DFT results

Compound; Space group; System; Method; Remark; Result
Ga3In2NSb4; R3m; -; SOGGA; -; volume 27 Å³/atom
scandium silver hafnium sulfide ScAgHfS4; Imma; -; HSE06; -; "lattice constant a 7.524 Å; lattice constant b 7.604 Å; lattice constant c 10.73 Å; density 4.972 g/cm³; mean distance to the nearest neighbour 2.525 Å; shortest distance from Hf to its first shell of neighbours 2.526 Å"
AgScInAl; Pmmm; -0.75% uniaxial strain along [010]; SCAN+rVV10; -; volume 19 Å³/atom
Ti2Hf2O7; C2/m; -; LAK; -; theoretical band gap 0.5 eV
WPt2Co; Cmcm; -; LDA; -; "density of states within about 0.2 eV of the Fermi level 0.957 states/eV per atom; spin polarisation near the Fermi level -17.98 %; largest spin moment on one atom 0.242 μB"
NiCuAl2; P4/mmm; -; PET-OMAD-S (machine-learned potential); -; volume 12 Å³/atom
SnGe3STeSe2; Amm2; -; HSE06; doubtful: it includes the strain energy of another functional's geometry; energy relative to the Pm order with 62% unlike pairs 13.34 meV/atom
B1 AlN; -; -1.5% uniaxial strain along [001]; PBEsol; -; "hole mass (harmonic mean over directions) 0.598 m_e; energy relative to the unstrained cell 2.331 meV/atom; uniaxial stress, positive in tension -6.162 GPa"
rubidium mercury selenide Rb2HgSe2; C2/m; on the lattice of Cs2HgSe2; evGW0@r2SCAN; -; theoretical band gap 3.5 eV
Ca2CrP3; P-1; -3% biaxial strain in the (001) plane; HSE06; -; volume 19 Å³/atom
strontium hafnium bismuth oxide Sr2HfBiO6; P21/c; -; r²SCAN; -; "lattice constant a 5.862 Å; lattice constant b 5.968 Å; lattice constant c 10.18 Å; density 7.501 g/cm³; mean distance to the nearest neighbour 2.177 Å; β of the conventional cell 125.1 °"
La2Si2O7; C2/m; -; evGW0@r2SCAN; -; theoretical band gap 7.5 eV
Cd3Zn3SSe5; P3m1; -; GW (G₀W₀@PBE); -; theoretical smallest direct gap 1.577 eV
magnesium lanthanum aluminum oxide MgLaAlO4; Aem2; -; HSE06; -; theoretical smallest direct gap 4.208 eV
vanadium tungsten germanide VW4Ge3; I4/mcm; -; PBEsol; -; density of states within about 0.4 eV of the Fermi level 0.540 states/eV per atom
MgCu2Cl6; C2/m; -; r2SCAN+rVV10; -; formation energy -1.2 eV/atom
Ru3Pd3Al5Sn intermetallic; Cmm2; +0.5% biaxial strain in the (001) plane; r²SCAN; -; "density of states within about 0.4 eV of the Fermi level 0.223 states/eV per atom; energy relative to the unstrained cell 0.738 meV/atom; mean in-plane stress, positive in tension 1.682 GPa"
V2Cu6S4TeSe3; Cm; -; HSE06; -; theoretical band gap 1.6 eV
PtPdGeSi; Pm; +1% uniaxial strain along [001]; r²SCAN; -; "longest distance from Pt to its first shell of neighbours 3.069 Å; mean transverse strain -0.353 %"
lithium manganese telluride Li4MnTe4; I-42m; -; AM05; -; net magnetic moment 0.3 μB/atom
palladium nickel platinum silicide PdNiPtSi2; Pmc21; +2.4% biaxial strain in the (100) plane; r2SCAN+SOC; -; theoretical band gap 0.0 eV
Na2Li2TaO4; C2/m; -; PBEsol; -; volume 12 Å³/atom
TiIr2 intermetallic; Cmmm; -; r²SCAN; -; "density of states within about 0.2 eV of the Fermi level 0.570 states/eV per atom; shear modulus (Hill average) 141.3 GPa; Young's modulus (Hill average) 364.1 GPa; Poisson's ratio (Hill average) 0.289; longitudinal speed of sound in a polycrystal 5.370 km/s; transverse speed of sound in a polycrystal 2.928 km/s"
CoNi5In2 intermetallic; I4/mmm; -; AM05; -; net magnetic moment 0.3 μB/atom